First-principles data

formula; system; functional; remark; log10 uptake rate on Mo(110) minus log10 uptake rate on SiO2 at 250 °C
Mo(110) (clean) vs. a-SiO2 (4.1 OH nm⁻²); "initial uptake of MoO2Cl2 after the inhibitor butylphosphonic acid (100 Pa; a full layer wherever it stays), at 10 Pa precursor"; transition-state theory on optB88-vdW//r²SCAN+rVV10 (no better than guessing on published processes); "r2SCAN+rVV10 missed its lab check on sticking probabilities; first steps on ideal surfaces, not a film's selectivity; one patch of a glass that a learned potential made; the slab has a lower form; this approach missed its lab check on selectivity"; -26.9